Relaxed structures from a DFT study of Cu on Ga's site at the Ga core of the Lomer edge dislocation in GaAs (F-43m)

They can include metastable forms and reference structures, such as a clean host or a free molecule. Learned potentials proposed many of the starting structures, and made any amorphous part.

The defect in the dipole's cell (As280CuGa279), relaxed in r2SCAN:
560
Lattice="19.9079 -20.1493 -2.0116 19.9108 20.1493 1.9971 0 0 16.0337" pbc="T T T"
Ga 19.95 -18.018 -0.012
As 22.042 -16.577 -0.014
As 18.071 -16.524 -0.014
Ga 20.443 -12.266 -0.014
Ga 24.433 -12.294 -0.013
Ga 16.55 -12.159 -0.014
Ga 12.628 -11.981 -0.006
As 26.51 -10.89 -0.011
As 18.533 -10.767 -0.012
As 22.453 -10.823 -0.012
As 10.611 -10.673 -0.004
As 14.641 -10.69 -0.011
Ga 8.624 -6.671 -0.002
Ga 12.598 -6.678 -0.005
Ga 16.497 -6.569 -0.008
Ga 20.367 -6.483 -0.009
Ga 24.376 -6.474 -0.01
Ga 28.467 -6.381 -0.011
Ga 32.583 -6.378 -0.011
As 10.611 -5.365 -0.003
As 6.718 -5.215 -0.003
As 14.502 -5.227 -0.006
As 18.354 -5.042 -0.007
As 22.316 -5.032 -0.008
As 26.353 -4.978 -0.01
As 34.69 -4.976 -0.012
As 30.522 -4.856 -0.011
Ga 9.398 -1.233 -0.002
Ga 11.832 -1.236 -0.001
Ga 1.532 -0.798 -0.024
Ga 5.545 -0.81 -0.001
Ga 15.678 -0.822 -0.005
Ga 19.69 -0.744 -0.006
Ga 23.725 -0.7 -0.008
Ga 37.323 -0.707 -0.022
Ga 27.815 -0.622 -0.01
Ga 33.229 -0.624 -0.013
As 19.548 -19.408 1.994
Ga 22.261 -15.155 1.993
Ga 18.291 -15.107 1.993
As 20.328 -13.686 1.993
As 24.346 -13.746 1.993
As 16.474 -13.528 1.996
Ga 18.531 -9.373 1.995
Ga 22.454 -9.377 1.994
Ga 26.499 -9.4 1.993
Ga 10.611 -9.33 2.001
Ga 14.63 -9.345 1.997
As 8.6 -8.014 2.002
As 12.626 -8.024 1.998
As 16.579 -7.942 1.996
As 20.47 -7.909 1.995
As 24.461 -7.936 1.994
As 28.509 -7.878 1.993
Ga 10.615 -4.03 2.001
Ga 6.839 -3.856 2.003
Ga 14.387 -3.864 1.998
Ga 18.16 -3.628 1.997
Ga 22.128 -3.6 1.996
Ga 26.218 -3.522 1.994
Ga 34.829 -3.522 1.991
Ga 30.525 -3.363 1.993
As 8.791 -2.512 1.999
As 12.439 -2.515 2.002
As 5.114 -2.209 2.001
As 16.111 -2.215 1.998
As 20.047 -2.151 1.998
As 24.055 -2.12 1.996
As 36.987 -2.12 1.989
As 28.219 -2.025 1.995
As 32.824 -2.026 1.992
Ga 8.183 1.909 2
Ga 13.047 1.912 2
Ga 4.052 2.081 1.989
Ga 17.178 2.099 1.998
Ga 21.188 2.146 1.998
Ga 25.124 2.206 1.997
Ga 35.918 2.198 1.988
Ga 28.787 2.682 1.994
Ga 32.253 2.68 1.994
As 10.618 3.107 2.001
As 6.239 3.463 1.998
As 14.992 3.467 2
As 19.095 3.585 1.999
As 23.064 3.638 1.998
As 26.765 3.934 1.996
As 34.278 3.928 1.992
As 30.52 4.279 1.995
Ga 8.604 7.718 2.002
Ga 12.635 7.721 2
Ga 16.709 7.868 1.999
Ga 20.698 7.904 1.999
Ga 24.589 8.011 1.997
Ga 28.504 8.174 1.995
As 10.618 9.244 2.001
As 14.63 9.267 1.999
As 18.686 9.341 1.999
As 22.605 9.402 1.997
As 26.496 9.476 1.996
Ga 24.627 13.607 1.99
Ga 16.763 13.681 2.002
Ga 20.766 13.687 1.999
As 18.812 15.124 1.998
As 22.769 15.142 1.984
Ga 19.949 -18.015 3.999
As 22.041 -16.575 3.998
As 18.07 -16.522 3.999
Ga 20.442 -12.265 4
Ga 24.432 -12.294 3.999
Ga 16.549 -12.157 4.006
Ga 12.626 -11.98 4.006
As 26.51 -10.89 3.998
As 18.532 -10.767 4.002
As 22.452 -10.823 3.999
As 10.61 -10.672 4.006
As 14.639 -10.688 4.005
Ga 8.628 -6.671 4.007
Ga 12.6 -6.679 4.002
Ga 16.498 -6.57 4
Ga 20.367 -6.483 4
Ga 24.376 -6.475 3.998
Ga 28.466 -6.381 3.998
Ga 32.581 -6.379 3.997
As 10.614 -5.365 4.003
As 6.722 -5.218 4.007
As 14.504 -5.228 4.002
As 18.355 -5.043 4.001
As 22.316 -5.033 4
As 26.353 -4.979 3.998
As 34.689 -4.976 3.996
As 30.522 -4.857 3.997
Ga 9.398 -1.236 4.003
Ga 11.832 -1.236 4.005
Ga 5.546 -0.821 4.008
Ga 15.677 -0.822 4.003
Ga 1.535 -0.747 4.009
Ga 19.69 -0.744 4.002
Ga 23.724 -0.7 4
Ga 37.319 -0.704 3.994
Ga 27.814 -0.623 3.999
Ga 33.228 -0.623 3.996
As 7.746 0.528 4.005
As 13.482 0.53 4.004
As 3.67 0.695 4.006
As 17.553 0.694 4.002
As 21.583 0.744 4.001
As 25.618 0.817 4.001
As 35.424 0.814 3.994
As 29.276 1.344 3.999
As 31.764 1.343 3.998
Ga 10.618 4.634 4.004
Ga 6.404 4.902 4.004
Ga 14.83 4.911 4.004
Ga 18.882 5.01 4.003
Ga 22.846 5.055 4.003
Ga 26.674 5.308 4
Ga 34.367 5.301 3.996
Ga 30.519 5.58 3.999
As 8.582 6.211 4.004
As 12.652 6.214 4.004
As 16.794 6.413 4.004
As 20.81 6.48 4.003
As 24.66 6.634 4.002
As 28.509 6.842 4.001
As 32.531 6.836 3.997
Ga 10.618 10.748 4.005
Ga 14.64 10.754 4.005
Ga 18.684 10.786 4.004
Ga 22.605 10.796 4.002
Ga 26.504 10.825 3.999
As 16.672 12.218 4.004
As 24.553 12.231 3.997
As 12.629 12.274 4.004
As 20.666 12.256 4.002
Ga 19.007 16.547 4.004
Ga 22.971 16.53 4.004
As 21.08 18 4.012
As 19.554 -19.416 5.996
Ga 22.262 -15.164 6.01
Ga 18.3 -15.124 6.013
As 20.33 -13.691 6.007
As 24.347 -13.748 6.003
As 16.482 -13.538 6.013
Ga 18.531 -9.369 6.005
Ga 22.454 -9.376 6.004
Ga 26.5 -9.4 6.002
Ga 10.61 -9.329 6.011
Ga 14.628 -9.339 6.008
As 8.598 -8.013 6.012
As 12.622 -8.019 6.008
As 16.578 -7.939 6.006
As 20.47 -7.907 6.004
As 24.462 -7.935 6.003
As 28.509 -7.878 6.002
Ga 10.616 -4.03 6.007
Ga 6.841 -3.856 6.012
Ga 14.387 -3.865 6.006
Ga 18.16 -3.628 6.005
Ga 22.128 -3.6 6.004
Ga 26.218 -3.523 6.003
Ga 34.829 -3.522 6.001
Ga 30.524 -3.363 6.002
As 8.791 -2.511 6.008
As 12.44 -2.515 6.009
As 5.114 -2.208 6.015
As 16.11 -2.216 6.006
As 20.047 -2.151 6.006
As 24.055 -2.12 6.004
As 36.987 -2.119 6
As 28.219 -2.025 6.003
As 32.824 -2.026 6
Ga 8.183 1.91 6.009
Ga 13.047 1.912 6.008
Ga 4.052 2.083 6.022
Ga 17.177 2.099 6.006
Ga 21.188 2.146 6.006
Ga 25.124 2.206 6.005
Ga 35.918 2.199 5.999
Ga 28.787 2.682 6.003
Ga 32.253 2.68 6.002
As 10.618 3.108 6.008
As 6.238 3.464 6.01
As 14.991 3.467 6.008
As 19.095 3.585 6.007
As 23.064 3.638 6.007
As 26.765 3.934 6.004
As 34.277 3.929 6
As 30.52 4.279 6.003
Ga 8.604 7.717 6.007
Ga 12.634 7.719 6.008
Ga 16.709 7.867 6.008
Ga 20.699 7.904 6.008
Ga 24.59 8.012 6.007
Ga 28.501 8.178 6.006
As 10.617 9.243 6.008
As 14.628 9.264 6.008
As 18.686 9.34 6.009
As 22.606 9.402 6.008
As 26.492 9.482 6.008
Ga 24.637 13.592 6.009
Ga 16.759 13.677 6.009
Ga 20.766 13.677 6.009
As 18.813 15.119 6.008
As 22.78 15.116 6.01
Ga 19.975 -18.067 8.028
As 18.088 -16.554 8.02
As 22.053 -16.596 8.008
Ga 20.441 -12.264 8.009
Ga 24.433 -12.296 8.008
Ga 16.548 -12.154 8.012
Ga 12.627 -11.98 8.014
As 26.51 -10.89 8.006
As 18.533 -10.764 8.01
As 22.453 -10.823 8.007
As 10.61 -10.673 8.015
As 14.638 -10.686 8.012
Ga 8.625 -6.671 8.017
Ga 12.597 -6.675 8.012
Ga 16.497 -6.568 8.009
Ga 20.367 -6.482 8.008
Ga 24.376 -6.474 8.007
Ga 28.467 -6.381 8.006
Ga 32.582 -6.378 8.005
As 10.609 -5.362 8.012
As 6.717 -5.213 8.019
As 14.503 -5.226 8.011
As 18.354 -5.041 8.009
As 22.316 -5.032 8.008
As 26.354 -4.978 8.007
As 34.689 -4.977 8.005
As 30.522 -4.856 8.006
Ga 9.398 -1.233 8.01
Ga 11.833 -1.237 8.012
Ga 1.529 -0.788 8.041
Ga 5.545 -0.808 8.018
Ga 15.677 -0.822 8.01
Ga 19.69 -0.744 8.01
Ga 23.724 -0.7 8.009
Ga 37.321 -0.705 8.009
Ga 27.815 -0.623 8.008
Ga 33.228 -0.624 8.006
As 7.75 0.534 8.015
As 13.482 0.53 8.012
As 3.66 0.697 8.032
As 17.554 0.694 8.01
As 21.583 0.744 8.01
As 25.618 0.817 8.009
As 35.424 0.812 8.002
As 29.277 1.344 8.007
As 31.764 1.342 8.006
Ga 10.621 4.637 8.011
Ga 6.413 4.909 8.012
Ga 14.831 4.911 8.012
Ga 18.882 5.009 8.011
Ga 22.846 5.055 8.011
Ga 26.674 5.307 8.009
Ga 34.37 5.299 8.006
Ga 30.52 5.579 8.007
As 8.588 6.216 8.011
As 12.654 6.215 8.013
As 16.794 6.413 8.013
As 20.811 6.479 8.012
As 24.66 6.633 8.01
As 28.51 6.841 8.009
As 32.533 6.834 8.007
Ga 10.617 10.747 8.012
Ga 14.64 10.754 8.012
Ga 18.683 10.786 8.014
Ga 22.604 10.796 8.013
Ga 26.502 10.827 8.016
As 16.672 12.219 8.013
As 24.551 12.234 8.02
As 12.628 12.273 8.013
As 20.666 12.257 8.015
Ga 19.006 16.548 8.011
Ga 22.972 16.532 8.017
As 21.08 18.002 8.003
As 19.619 -19.514 10.003
Ga 22.26 -15.169 10.009
Ga 18.299 -15.121 10.011
As 24.347 -13.752 10.01
As 20.331 -13.691 10.01
As 16.48 -13.537 10.014
Ga 18.531 -9.368 10.013
Ga 22.454 -9.376 10.011
Ga 26.501 -9.399 10.01
Ga 10.611 -9.33 10.019
Ga 14.627 -9.337 10.015
As 8.597 -8.014 10.02
As 12.621 -8.017 10.016
As 16.578 -7.937 10.014
As 20.47 -7.906 10.013
As 24.462 -7.935 10.011
As 28.51 -7.878 10.01
Ga 10.611 -4.031 10.017
Ga 6.84 -3.854 10.024
Ga 14.387 -3.863 10.014
Ga 18.159 -3.628 10.014
Ga 22.128 -3.599 10.013
Ga 26.219 -3.522 10.011
Ga 34.835 -3.52 10.008
Ga 30.527 -3.362 10.01
As 8.788 -2.505 10.017
As 12.436 -2.516 10.016
As 5.12 -2.187 10.03
As 16.111 -2.214 10.015
As 20.047 -2.15 10.014
As 24.056 -2.12 10.013
As 36.992 -2.128 10.008
As 28.22 -2.025 10.011
As 32.825 -2.028 10.009
Ga 8.198 1.921 10.017
Ga 13.048 1.912 10.016
Ga 17.178 2.098 10.015
Ga 21.189 2.145 10.014
Ga 25.125 2.205 10.014
Ga 35.921 2.191 10.011
Ga 28.789 2.681 10.011
Ga 32.256 2.678 10.011
As 10.625 3.112 10.016
As 6.257 3.474 10.013
As 14.992 3.467 10.017
As 19.096 3.585 10.016
As 23.065 3.638 10.015
As 26.766 3.933 10.013
As 34.282 3.925 10.01
As 30.523 4.277 10.011
Ga 8.605 7.719 10.017
Ga 12.635 7.721 10.017
Ga 16.709 7.868 10.017
Ga 20.698 7.903 10.016
Ga 24.589 8.011 10.015
Ga 28.503 8.174 10.014
As 10.618 9.245 10.017
As 14.63 9.267 10.018
As 18.686 9.34 10.018
As 22.605 9.401 10.017
As 26.495 9.476 10.016
Ga 24.625 13.61 10.029
Ga 16.762 13.681 10.016
Ga 20.765 13.688 10.019
As 18.812 15.126 10.018
As 22.766 15.149 10.04
Ga 4.091 2.075 10.061
Ga 19.982 -18.075 11.991
As 18.092 -16.562 11.997
As 22.056 -16.599 12.008
Ga 20.442 -12.264 12.012
Ga 24.434 -12.296 12.012
Ga 16.548 -12.154 12.015
Ga 12.627 -11.981 12.021
As 26.511 -10.89 12.014
As 18.533 -10.764 12.016
As 22.453 -10.823 12.014
As 10.61 -10.673 12.022
As 14.638 -10.686 12.017
Ga 8.626 -6.673 12.024
Ga 12.597 -6.674 12.021
Ga 16.497 -6.567 12.018
Ga 20.367 -6.481 12.016
Ga 24.377 -6.474 12.015
Ga 28.469 -6.38 12.014
Ga 32.586 -6.376 12.014
As 10.608 -5.361 12.021
As 6.717 -5.215 12.025
As 14.502 -5.225 12.019
As 18.354 -5.041 12.018
As 22.317 -5.032 12.017
As 26.354 -4.978 12.015
As 34.694 -4.974 12.014
As 30.524 -4.856 12.014
Ga 9.397 -1.239 12.022
Ga 11.836 -1.242 12.023
Ga 5.547 -0.774 12.028
Ga 15.678 -0.822 12.019
Cu 1.637 -0.709 12.026
Ga 19.69 -0.744 12.019
Ga 23.725 -0.7 12.017
Ga 37.349 -0.708 12.01
Ga 27.815 -0.623 12.016
Ga 33.233 -0.627 12.013
As 7.766 0.544 12.022
As 13.481 0.529 12.021
As 3.619 0.689 12.021
As 17.554 0.694 12.019
As 21.584 0.744 12.018
As 25.619 0.817 12.018
As 35.436 0.801 12.011
As 29.279 1.342 12.015
As 31.768 1.339 12.015
Ga 10.623 4.638 12.021
Ga 6.417 4.909 12.021
Ga 14.832 4.911 12.021
Ga 18.882 5.009 12.02
Ga 22.846 5.054 12.019
Ga 26.674 5.306 12.017
Ga 34.37 5.298 12.013
Ga 30.521 5.577 12.015
As 8.59 6.218 12.021
As 12.655 6.216 12.022
As 16.795 6.413 12.021
As 20.811 6.479 12.02
As 24.66 6.633 12.019
As 28.511 6.838 12.017
As 32.533 6.834 12.014
Ga 10.619 10.748 12.022
Ga 14.644 10.76 12.022
Ga 18.685 10.79 12.021
Ga 22.6 10.798 12.021
Ga 26.502 10.824 12.02
As 16.676 12.227 12.024
As 24.551 12.23 12.024
As 12.63 12.275 12.022
As 20.665 12.262 12.024
Ga 19.055 16.583 12.005
Ga 22.948 16.601 12.048
As 21.051 18.099 12.098
As 19.558 -19.422 14.023
Ga 22.264 -15.166 14.009
Ga 18.303 -15.128 14.006
As 20.332 -13.693 14.012
As 24.348 -13.749 14.016
As 16.484 -13.542 14.012
Ga 18.531 -9.369 14.019
Ga 22.455 -9.376 14.018
Ga 26.5 -9.399 14.018
Ga 10.611 -9.33 14.026
Ga 14.628 -9.338 14.022
As 8.598 -8.014 14.028
As 12.622 -8.019 14.023
As 16.578 -7.938 14.022
As 20.47 -7.907 14.02
As 24.462 -7.935 14.019
As 28.51 -7.878 14.019
Ga 10.61 -4.032 14.028
Ga 6.838 -3.853 14.027
Ga 14.387 -3.862 14.024
Ga 18.16 -3.628 14.022
Ga 22.128 -3.6 14.021
Ga 26.219 -3.522 14.019
Ga 34.838 -3.519 14.018
Ga 30.527 -3.362 14.018
As 8.788 -2.507 14.026
As 12.435 -2.517 14.031
As 5.117 -2.19 14.021
As 16.111 -2.214 14.024
As 20.047 -2.15 14.023
As 24.056 -2.12 14.022
As 36.996 -2.129 14.013
As 28.22 -2.025 14.02
As 32.826 -2.028 14.018
Ga 8.2 1.92 14.027
Ga 13.049 1.912 14.025
Ga 4.094 2.072 13.987
Ga 17.178 2.099 14.023
Ga 21.189 2.145 14.023
Ga 25.125 2.205 14.022
Ga 35.922 2.189 14.01
Ga 28.789 2.681 14.019
Ga 32.257 2.677 14.018
As 10.626 3.113 14.027
As 6.259 3.473 14.028
As 14.993 3.467 14.025
As 19.096 3.585 14.024
As 23.065 3.638 14.023
As 26.766 3.933 14.021
As 34.283 3.923 14.016
As 30.525 4.276 14.019
Ga 8.606 7.719 14.027
Ga 12.636 7.721 14.026
Ga 16.71 7.869 14.025
Ga 20.698 7.904 14.024
Ga 24.588 8.011 14.023
Ga 28.503 8.174 14.021
As 10.619 9.245 14.026
As 14.631 9.268 14.026
As 18.686 9.342 14.025
As 22.604 9.402 14.024
As 26.495 9.476 14.023
Ga 24.625 13.607 14.025
Ga 16.779 13.698 14.025
Ga 20.761 13.698 14.025
As 22.77 15.147 14.028
As 18.823 15.154 14.025
As 21.055 18.093 15.945
As 7.75 0.534 16.028
As 13.482 0.53 16.029
As 3.66 0.694 16.013
As 17.554 0.694 16.028
As 21.584 0.744 16.027
As 25.619 0.817 16.027
As 35.425 0.81 16.019
As 29.277 1.344 16.024
As 31.765 1.342 16.024
Ga 10.622 4.637 16.032
Ga 6.413 4.909 16.03
Ga 14.831 4.911 16.029
Ga 18.882 5.009 16.028
Ga 22.846 5.055 16.027
Ga 26.674 5.307 16.025
Ga 34.371 5.297 16.019
Ga 30.522 5.577 16.023
As 8.588 6.216 16.032
As 12.654 6.216 16.03
As 16.794 6.413 16.029
As 20.811 6.479 16.028
As 24.66 6.633 16.026
As 28.512 6.838 16.025
As 32.534 6.833 16.021
Ga 10.619 10.748 16.03
Ga 14.645 10.76 16.029
Ga 18.685 10.791 16.029
Ga 22.601 10.799 16.027
Ga 26.503 10.824 16.026
As 16.677 12.227 16.026
As 24.552 12.23 16.025
As 12.63 12.275 16.029
As 20.665 12.262 16.026
Ga 19.061 16.582 16.047
Ga 22.945 16.595 16.016
